Simulation summary

Task: estimate the r2SCAN result for LiBaTeF in P4/nmm, #129.
Answer: density 4.87 g/cm³, energy above competing phases 55 meV/atom and cohesive energy 4.28 eV/atom

Q: What does r2SCAN give for W3CoB3 in Cmcm, #63?
A: The density is 14.95 g/cm³, the energy above competing phases is -12 meV/atom, the cohesive energy is 7.16 eV/atom and the states at Fermi level is 0.38 per eV per atom.

Q: What does r2SCAN give for Nb29Se6S4 in C2/m, #12?
A: The density is 7.44 g/cm³, the energy above competing phases is 19 meV/atom, the cohesive energy is 6.00 eV/atom and the states at Fermi level is 0.62 per eV per atom.

Q: What does r2SCAN give for AgZnF4 in Pc, #7?
A: The density is 5.50 g/cm³, the energy above competing phases is 17 meV/atom and the cohesive energy is 3.25 eV/atom.

Q: What does optB86b-vdW give for NbTe2 in Cmc21?
A: The density is 7.26 g/cm³, the energy above competing phases is 6 meV/atom and the states at Fermi level is 0.39 per eV per atom.
Experiment gives NbTe2 (C2/m) a density of 7.6 g/cm³.

Q: What does r2SCAN give for Ti2Os in P-3m1?
A: The density is 10.37 g/cm³, the energy above competing phases is 63 meV/atom, the cohesive energy is 6.34 eV/atom and the states at Fermi level is 0.87 per eV per atom.

Task: estimate the r2SCAN result for GeO(SeO4) in C2/c.
Answer: density 4.54 g/cm³, energy above competing phases 115 meV/atom and cohesive energy 3.95 eV/atom

Q: What does r2SCAN+U+rVV10 give for Cu2Si2O5 in I422?
A: The density is 3.08 g/cm³ and the energy above competing phases is 108 meV/atom.

Task: estimate the r2SCAN result for Mn8Co13As8 in I-4m2, #119.
Answer: density 8.34 g/cm³, energy above competing phases 84 meV/atom, cohesive energy 3.99 eV/atom and states at Fermi level 0.29 per eV per atom

Task: estimate the r2SCAN result for Ti2AlC MAX phase in P63/mmc, #194.
Answer: density 4.03 g/cm³, energy above competing phases -13 meV/atom, cohesive energy 5.94 eV/atom and states at Fermi level 0.31 per eV per atom
Measurements on it find a density of 4.1 g/cm³ (211 MAX phase).

Q: What does r2SCAN+U give for Ba2Sr3V3O13 in P-3?
A: The density is 4.40 g/cm³ and the energy above competing phases is 19 meV/atom.

Task: estimate the HSE06+D3 result for ScGeSe in P-3m1, #164.
Answer: density 4.94 g/cm³ and energy above competing phases 261 meV/atom

Q: What does r2SCAN give for Rh2Pt6P3 in I41md, #109?
A: The density is 14.82 g/cm³, the energy above competing phases is 42 meV/atom, the cohesive energy is 5.48 eV/atom and the states at Fermi level is 0.32 per eV per atom.

Task: estimate the r2SCAN result for Mn5SiB2 in I4/mcm, #140.
Answer: density 6.65 g/cm³, cohesive energy 4.50 eV/atom and states at Fermi level 0.52 per eV per atom

Q: What does r2SCAN give for Pt10As3Te17 in P-1, #2?
A: The density is 9.68 g/cm³, the energy above competing phases is 51 meV/atom, the cohesive energy is 3.87 eV/atom and the states at Fermi level is 0.22 per eV per atom.

Task: estimate the r2SCAN result for PbCe2ThGe4O16 in P1, #1.
Answer: density 6.96 g/cm³, energy above competing phases 113 meV/atom and cohesive energy 5.61 eV/atom

Q: What does r2SCAN+U give for Sr2ZnNiO5 in P-62m, #189?
A: The density is 5.25 g/cm³ and the energy above competing phases is 102 meV/atom.

Task: estimate the r2SCAN result for Li5TaO5 in C2/m.
Answer: density 4.60 g/cm³, energy above competing phases 4 meV/atom and cohesive energy 5.24 eV/atom

Task: estimate the r2SCAN result for AlB2-type uranium diboride.
Answer: density 12.90 g/cm³, energy above competing phases -128 meV/atom, cohesive energy 6.55 eV/atom and states at Fermi level 0.66 per eV per atom
Measurements on UB2 (P6/mmm) find a density of 12.69 g/cm³ (hexagonal, theoretical density) and a cohesive energy of 430.3 kcal/mol (derived from the formation enthalpy).

Q: What does r2SCAN give for NiPt2Sn3 in P63/mmc?
A: The density is 11.62 g/cm³, the energy above competing phases is -3 meV/atom, the cohesive energy is 4.79 eV/atom and the states at Fermi level is 0.38 per eV per atom.

Task: estimate the r2SCAN+rVV10 result for CdAlSbSe in R3m, #160.
Answer: density 4.93 g/cm³, energy above competing phases -15 meV/atom and cohesive energy 3.16 eV/atom

Q: What does r2SCAN give for SrIr2BeB in C2/c, #15?
A: The density is 10.08 g/cm³, the energy above competing phases is 25 meV/atom, the cohesive energy is 5.80 eV/atom and the states at Fermi level is 0.24 per eV per atom.

Q: What does r2SCAN give for AlSiCN in P3m1, #156?
A: The density is 3.25 g/cm³ and the cohesive energy is 6.10 eV/atom.

Task: estimate the r2SCAN result for Ba4Sc3TcO12 in R-3m, #166.
Answer: density 5.74 g/cm³, energy above competing phases -51 meV/atom and cohesive energy 6.13 eV/atom

Q: What does r2SCAN give for UReB4 in Pbam, #55?
A: The density is 12.54 g/cm³, the energy above competing phases is -10 meV/atom and the states at Fermi level is 0.37 per eV per atom.

Q: What does r2SCAN give for KNi2Si2 in I4/mmm?
A: The density is 3.74 g/cm³, the cohesive energy is 4.07 eV/atom and the states at Fermi level is 0.457 per eV per atom.

Q: What does r2SCAN+rVV10 give for Sr24RhSi7O8 in Pm, #6?
A: The density is 4.16 g/cm³, the cohesive energy is 4.21 eV/atom and the states at Fermi level is 0.109 per eV per atom.

Task: estimate the r2SCAN result for Sc5Zr2Ta3Os10 in R3m, #160.
Answer: density 14.43 g/cm³, energy above competing phases 0 meV/atom, cohesive energy 7.42 eV/atom and states at Fermi level 0.21 per eV per atom

Q: What does r2SCAN give for Ba3Th3Ni2Zn4Si6 in C2/m?
A: The density is 6.60 g/cm³, the energy above competing phases is 52 meV/atom, the cohesive energy is 4.32 eV/atom and the states at Fermi level is 0.56 per eV per atom.

Task: estimate the r2SCAN result for FeAl2Te in P4/nmm, #129.
Answer: density 4.94 g/cm³, energy above competing phases 164 meV/atom, cohesive energy 3.75 eV/atom and states at Fermi level 0.38 per eV per atom

Q: What does r2SCAN give for Li6Zn6SbO4(AsO4)5 in P1?
A: The density is 4.01 g/cm³, the energy above competing phases is 30 meV/atom and the cohesive energy is 4.21 eV/atom.

Task: estimate the r2SCAN result for Os5B6 in P63/mmc, #194.
Answer: density 15.41 g/cm³, energy above competing phases 0 meV/atom, cohesive energy 7.34 eV/atom and states at Fermi level 0.18 per eV per atom